DFT results

RbLi₄Br₅ [I-4] by r²SCAN => crystal density 2.94 g/cm^3, energy relative to the most stable decomposition products 44 meV per atom, cohesive energy of the solid 3.12 eV/atom
K₂Tl₈Se₅ [C2] by HSE06 => calculated smallest direct gap 0.62 eV
Hf₃Ta₂Ga₄ [P6₃/mcm] by r²SCAN => volume per atom 17.6 Å^3/atom
NaCrCl3 [P21/c] by r2SCAN+rVV10 => volume per atom 21.0 Å^3/atom